Calculated properties

Formula & Space group & System & Functional & Remark & Result \\
\hline
amorphous InGaZnO4 of low density (4.75 g/cm³) & - & O atom (neighbours Ga at 1.83 Å (which has 4 O), Zn at 2.03 Å (4 O), In at 2.17 Å (5 O)), defect-free, quenched sample 7 & HSE06 ΔSCF on r²SCAN geometries & not checked against measurements; a learned potential made the glass & core-level O 1s binding-energy shift (relative to its element's mean in the defect-free film) 0.06 eV \\
amorphous HfO2 surface with an OH density of 6.7 nm⁻² & - & reaction O-H* + Hf(MeCp)2Me(OMe) → O-Hf(MeCp)2(OMe)* + CH4 (Hf(MeCp)2Me(OMe) = methoxo(methyl)bis(methylcyclopentadienyl)hafnium) at a full inhibitor layer of bis(dimethylamino)dimethylsilane (bound by SiMe2(NMe2)2 + H* → SiC4H12N* + C2H7N; 1.7 per nm²), surface cell area 1.19 nm², p = 10 Pa & transition-state theory on optB88-vdW//r²SCAN+rVV10 & not checked against measurements; a surface atom is drawn up, over an unknown barrier; an unconfirmed saddle; one patch of a glass that a learned potential made; with estimated vibrations & log10 of the rate constant of the reaction from the adsorbed state in s⁻¹ (250 °C) -9.0 \\
dried a-SiO2 with strained, exposed Si sites and 1.4 free OH/nm² & - & reaction PCl3 → PCl2* + Cl* (opening one of the surface's Si-O bonds), surface cell area 1.45 nm², p = 10 Pa & transition-state theory on HSE06-D3(BJ)//r²SCAN+rVV10 & r2SCAN+rVV10 missed its lab check on sticking probabilities; one patch of a glass that a learned potential made; the slab has a lower form & Arrhenius activation energy of the reaction from the adsorbed state (250 °C) 0.45 eV; log10 of the rate constant of the reaction from the adsorbed state in s⁻¹ (250 °C) 7.0; log10 of the reverse rate constant in s⁻¹ (250 °C) -2.2; log10 of the forward rate per site in s⁻¹, ignoring the reverse reaction (250 °C) 1.2 \\
YAl3N4 & Cm & oxygen substitutional on nitrogen (O(N)), ordered alloy, Wyckoff position 2a, neighbors: 2 Al + 2 Y, mean distance 1.99 Å, elemental reservoirs & rev-vdW-DF2 with HSE06 band edges & a lower state may be missing; not checked against measurements & formation energy with Fermi level in mid gap -3.57 eV; most stable charge with Fermi level in mid gap 1 e \\